Computed values

r2SCAN meta-GGA run on InK3F6 (P21/c, monoclinic) finished: magnetization M = 0.0 Bohr magnetons per atom
r2SCAN+rVV10 run on Ni2Mn (I4/mmm, tetragonal) finished: enthalpy of formation = -0.1 eV atom⁻¹
r2SCAN+U+rVV10 run on MnPO4 (P21/c, monoclinic) finished: average volume per atom = 11 Å³ per atom
HSE06 hybrid DFT run on TaLi2NaO4 (Pmn21, orthorhombic) finished: theoretical Eg = 6.3 eV